Calculated properties

Task: estimate the r2SCAN meta-GGA result for AlBAsSb [R3m, No. 160].
Answer: a 3.871 Å, unit-cell parameter c 19.67 Å, density ρ 4.577 g cm⁻³, avg. NN distance rNN 2.331 Å, minimum distance from B to its nearest neighbors 2.278 Å and longest B bond length in the first coordination shell 2.320 Å

Task: estimate the r2SCAN meta-GGA result for Hf2TiCN2 [Imm2] (+0.75% biaxial strain in the (001) plane).
Answer: a 3.185 Å, cell length b 4.523 Å, unit-cell parameter c 9.438 Å, density ρ 10.87 g cm⁻³, avg. NN distance rNN 2.216 Å and minimum distance from N to its nearest neighbors 2.220 Å

Task: estimate the DFT (PBEsol) result for LaNd3Zr4O14 [R-3m, No. 166].
Answer: a 7.512 Å, unit-cell parameter c 18.45 Å, density ρ 6.410 g cm⁻³, avg. NN distance rNN 2.144 Å, minimum distance from O to its nearest neighbors 2.085 Å and longest O bond length in the first coordination shell 2.359 Å

Task: estimate the DFT (PBEsol) result for zirconium titanate [P2/c, No. 13].
Answer: a 5.477 Å, cell length b 5.494 Å, unit-cell parameter c 5.760 Å, density ρ 4.400 g cm⁻³, avg. NN distance rNN 1.947 Å and conventional-cell β 117.8 deg
Experiment gives ZrTiO4 (orthorhombic, Pbcn) a density of 5.06 g/cm³.